Simulation summary

amorphous InGaZnO4 of low density (4.75 g/cm³), In atom (neighbours O at 2.10, 2.11, 2.12, 2.14 and 2.15 Å; nearest metal In at 3.09 Å), defect-free, quenched sample 7 | r²SCAN (remark: not checked against measurements; a learned potential made the glass) | initial-state ΔBE(In 1s) vs. the In mean in the defect-free film: -0.32 eV